When a Zn atom (with a share of the trapped electrons; neighbours O at 1.94 and 2.07 Å; nearest metal Ga at 2.51 Å; 1.57 Å from the defect) at an O vacancy (charge 0; the missing O was bonded to 1 In, 1 Ga and 1 Zn; nearest metals Zn at 1.6 Å, Ga at 1.8 Å, In at 2.5 Å, Zn at 2.6 Å and In at 3.1 Å) in amorphous InGaZnO4 of low density (5.24 g/cm³) is calculated with HSE06 ΔSCF on r²SCAN geometries (remark: not checked against measurements; a learned potential made the glass), the core-level Zn 2p binding-energy shift (relative to its element's mean in the defect-free film) is 0.33 eV.